Crystal; Space group; Functional; Result
CsKSiOS₂; P1̄; r2SCAN+rVV10; "conduction-band density-of-states effective mass 0.46 m_0; conduction band effective density of states N_c at 300 K 7.8e+18 cm^-3; gap to the next-higher conduction band 0.25 eV; hole effective mass 2.4 m_0; hole density-of-states effective mass 6.0 m_0; hole effective density of states (Nv) at 300 K 3.7e+20 cm^-3"
Pr(NO3)3·6H2O; P-1; r2SCAN+rVV10; "conduction-band density-of-states effective mass 9.5 m_0; conduction band effective density of states N_c at 300 K 7.4e+20 cm^-3; gap to the next-higher conduction band 0.01 eV; hole density-of-states effective mass 18 m_0; hole effective density of states (Nv) at 300 K 1.9e+21 cm^-3; valence-band separation E_v1 − E_v2 0.00 eV"
WO₃; P2₁/c; r2SCAN meta-GGA; "conduction-band density-of-states effective mass 1.4 m_0; conduction band effective density of states N_c at 300 K 4e+19 cm^-3; gap to the next-higher conduction band 0.47 eV; hole effective mass 1.7 m_0; hole density-of-states effective mass 4.3 m_0; hole effective density of states (Nv) at 300 K 2.2e+20 cm^-3"
TlPaVO5; C2/c; r2SCAN meta-GGA; "conduction-band density-of-states effective mass 11 m_0; conduction band effective density of states N_c at 300 K 9.5e+20 cm^-3; energy offset of the next same-spin conduction band 0.00 eV; exchange splitting between the conduction band minima of the two spin channels 0.45 eV; hole effective mass 4.0 m_0; hole density-of-states effective mass 2.2 m_0"
RbYSeS; P6₃mc; r2SCAN+rVV10; "conduction-band density-of-states effective mass 1.4 m_0; conduction band effective density of states N_c at 300 K 4e+19 cm^-3; gap to the next-higher conduction band 0.22 eV; hole effective mass 1.0 m_0; hole density-of-states effective mass 3.3 m_0; hole effective density of states (Nv) at 300 K 1.5e+20 cm^-3"
CuC₁₀N₂H₈Cl₄; P1̄; r2SCAN+rVV10; "conduction-band density-of-states effective mass 19 m_0; conduction band effective density of states N_c at 300 K 2.1e+21 cm^-3; energy offset of the next same-spin conduction band 1.24 eV; hole effective mass 40 m_0; hole density-of-states effective mass 12 m_0; hole effective density of states (Nv) at 300 K 1.1e+21 cm^-3"
Ag₃NbCl₈; C222; r2SCAN+rVV10; "conduction-band density-of-states effective mass 5.5 m_0; conduction band effective density of states N_c at 300 K 3.2e+20 cm^-3; gap to the next-higher conduction band 0.00 eV; hole effective mass 1.2 m_0; hole density-of-states effective mass 3.8 m_0; hole effective density of states (Nv) at 300 K 1.9e+20 cm^-3"
FrCuZrS₃; Cmcm; r2SCAN meta-GGA; "conduction-band density-of-states effective mass 2.2 m_0; conduction band effective density of states N_c at 300 K 8.2e+19 cm^-3; gap to the next-higher conduction band 0.00 eV; hole effective mass 0.71 m_0; hole density-of-states effective mass 1.4 m_0; hole effective density of states (Nv) at 300 K 4.2e+19 cm^-3"
PbInBrF₂; P2₁/m; r2SCAN+rVV10; "conduction-band density-of-states effective mass 1.6 m_0; conduction band effective density of states N_c at 300 K 5.1e+19 cm^-3; gap to the next-higher conduction band 0.00 eV; hole effective mass 2.6 m_0; hole density-of-states effective mass 6.5 m_0; hole effective density of states (Nv) at 300 K 4.2e+20 cm^-3"
TlAlSn₂F₈; P1̄; r2SCAN meta-GGA; "conduction-band density-of-states effective mass 2.0 m_0; conduction band effective density of states N_c at 300 K 7.2e+19 cm^-3; gap to the next-higher conduction band 0.70 eV; hole effective mass 1.8 m_0; hole density-of-states effective mass 5.2 m_0; hole effective density of states (Nv) at 300 K 3e+20 cm^-3"
Tl3CdNi2F9; P-3m1; r2SCAN+U; "conduction-band density-of-states effective mass 1.5 m_0; conduction band effective density of states N_c at 300 K 4.8e+19 cm^-3; energy offset of the next same-spin conduction band 0.68 eV; hole effective mass 3.0 m_0; hole density-of-states effective mass 7.0 m_0; hole effective density of states (Nv) at 300 K 4.7e+20 cm^-3"
BaZn₂Si₂O₇; Cmcm; r2SCAN meta-GGA; "conduction-band density-of-states effective mass 0.42 m_0; conduction band effective density of states N_c at 300 K 6.9e+18 cm^-3; gap to the next-higher conduction band 2.06 eV; hole effective mass 3.0 m_0; hole density-of-states effective mass 3.5 m_0; hole effective density of states (Nv) at 300 K 1.6e+20 cm^-3"
ordered Cs₀.₅Rb₁.₅CdGe; Pm; r2SCAN meta-GGA; "conduction-band density-of-states effective mass 0.50 m_0; conduction band effective density of states N_c at 300 K 8.9e+18 cm^-3; gap to the next-higher conduction band 0.32 eV; hole effective mass 1.8 m_0; hole density-of-states effective mass 2.8 m_0; hole effective density of states (Nv) at 300 K 1.2e+20 cm^-3"
BaMgTaN3; Cmcm; r2SCAN meta-GGA; "conduction-band density-of-states effective mass 0.66 m_0; conduction band effective density of states N_c at 300 K 1.3e+19 cm^-3; gap to the next-higher conduction band 1.05 eV; hole effective mass 0.75 m_0; hole density-of-states effective mass 3.0 m_0; hole effective density of states (Nv) at 300 K 1.3e+20 cm^-3"
oxammite ((NH₄)₂C₂O₄·H₂O); -; r2SCAN+rVV10; "conduction-band density-of-states effective mass 1.9 m_0; conduction band effective density of states N_c at 300 K 6.5e+19 cm^-3; gap to the next-higher conduction band 0.07 eV; hole effective mass 7.1 m_0; hole density-of-states effective mass 9.8 m_0; hole effective density of states (Nv) at 300 K 7.6e+20 cm^-3"
ordered Mg₀.₅Hg₀.₅Se; P4̄m2; r2SCAN+rVV10; "conduction-band density-of-states effective mass 0.12 m_0; conduction band effective density of states N_c at 300 K 1e+18 cm^-3; gap to the next-higher conduction band 2.62 eV; hole effective mass 0.85 m_0; hole density-of-states effective mass 1.6 m_0; hole effective density of states (Nv) at 300 K 4.8e+19 cm^-3"
EuCrGeO5; Pbam; r2SCAN+U; "conduction-band density-of-states effective mass 28 m_0; conduction band effective density of states N_c at 300 K 3.7e+21 cm^-3; energy offset of the next same-spin conduction band 0.00 eV; hole effective mass 11 m_0; hole density-of-states effective mass 12 m_0; hole effective density of states (Nv) at 300 K 1e+21 cm^-3"
RbNaMnBr₄; P2₁/m; r2SCAN+U+rVV10; "conduction-band density-of-states effective mass 0.40 m_0; conduction band effective density of states N_c at 300 K 6.3e+18 cm^-3; energy offset of the next same-spin conduction band 0.30 eV; hole effective mass 1.5 m_0; hole density-of-states effective mass 5.8 m_0; hole effective density of states (Nv) at 300 K 3.5e+20 cm^-3"
Ca₂SbF; Cmce; r2SCAN+rVV10; "conduction-band density-of-states effective mass 1.5 m_0; conduction band effective density of states N_c at 300 K 4.4e+19 cm^-3; gap to the next-higher conduction band 0.16 eV; hole effective mass 0.39 m_0; hole density-of-states effective mass 0.42 m_0; hole effective density of states (Nv) at 300 K 6.9e+18 cm^-3"
C16H15NO8; P-1; r2SCAN+rVV10; "conduction-band density-of-states effective mass 3.1 m_0; conduction band effective density of states N_c at 300 K 1.4e+20 cm^-3; gap to the next-higher conduction band 0.10 eV; hole effective mass 9.4 m_0; hole density-of-states effective mass 6.7 m_0; hole effective density of states (Nv) at 300 K 4.3e+20 cm^-3"
Rb3Ba2UTe6; C2/m; r2SCAN+rVV10; "conduction-band density-of-states effective mass 7.5 m_0; conduction band effective density of states N_c at 300 K 5.1e+20 cm^-3; energy offset of the next same-spin conduction band 0.00 eV; hole effective mass 2.1 m_0; hole density-of-states effective mass 4.2 m_0; hole effective density of states (Nv) at 300 K 2.2e+20 cm^-3"
BaYCuFeO₅; P4mm; r2SCAN+U; "conduction-band density-of-states effective mass 2.3 m_0; conduction band effective density of states N_c at 300 K 8.7e+19 cm^-3; energy offset of the next same-spin conduction band 1.74 eV; hole effective mass 0.59 m_0; hole density-of-states effective mass 2.6 m_0; hole effective density of states (Nv) at 300 K 1.1e+20 cm^-3"
Cs3LaBi2S6; C2/m; r2SCAN+rVV10; "conduction-band density-of-states effective mass 1.0 m_0; conduction band effective density of states N_c at 300 K 2.5e+19 cm^-3; gap to the next-higher conduction band 0.79 eV; hole effective mass 1.6 m_0; hole density-of-states effective mass 3.3 m_0; hole effective density of states (Nv) at 300 K 1.5e+20 cm^-3"
Zn2Ti3O8; P63mc; r2SCAN meta-GGA; "conduction-band density-of-states effective mass 6.7 m_0; conduction band effective density of states N_c at 300 K 4.4e+20 cm^-3; gap to the next-higher conduction band 0.00 eV; hole effective mass 4.7 m_0; hole density-of-states effective mass 15 m_0; hole effective density of states (Nv) at 300 K 1.5e+21 cm^-3"